{"compound": "TlGaBi2", "space_group": "P-4m2", "method": "vdW-DF-cx", "remark": "doubtful", "density of states N(E) averaged over approximately EF ± 0.2 eV [states/eV per atom]": 0.456, "avg. Fermi velocity vF [10⁵ m/s]": 7.256}
{"compound": "AuGaSSe", "system": "nanosheet", "method": "r2SCAN+D3(BJ)", "density of states N(E) averaged over approximately EF ± 0.2 eV [states/eV per atom]": 0.554}
{"compound": "TaGe", "space_group": "F4̄3m, #216", "method": "DFT-PBEsol", "density of states N(E) averaged over approximately EF ± 0.2 eV [states/eV per atom]": 0.815, "avg. Fermi velocity vF [10⁵ m/s]": 3.849}
{"compound": "CoNiSi₂", "space_group": "Pmc2₁, #26", "system": "under biaxial strain of -2.4% in the (001) plane, other dimensions fixed", "method": "DFT-PBEsol", "density of states N(E) averaged over approximately EF ± 0.2 eV [states/eV per atom]": 0.325, "E_strain [meV atom⁻¹]": 19.01, "mean in-plane normal stress in the tension-positive convention [GPa]": -11.35}
{"compound": "Mn₃Ni", "space_group": "Pm3̄m, #221", "method": "DFT-PBEsol", "remark": "not the ground state", "density of states N(E) averaged over approximately EF ± 0.2 eV [states/eV per atom]": 1.403, "maximum local spin moment [μB]": 0.000}
{"compound": "α-NiS", "method": "SCAN", "density of states N(E) averaged over approximately EF ± 0.2 eV [states/eV per atom]": 0.643, "avg. Fermi velocity vF [10⁵ m/s]": 3.531}
{"compound": "PbCd2S3", "space_group": "Cmmm", "method": "DFT-PBE", "density of states N(E) averaged over approximately EF ± 0.2 eV [states/eV per atom]": 0.095}
{"compound": "ordered Cd₀.₇₅Zn₀.₂₅Se", "space_group": "R3̄m, #166", "method": "WC", "density of states N(E) averaged over approximately EF ± 0.2 eV [states/eV per atom]": 0.298}